Simulation summary

formula  symmetry  theory  phonon-limited resistivity at 300 K [μΩ cm]
BaSrSc6Ti2Os6Sb2  P4mm  DFT (r2SCAN)  30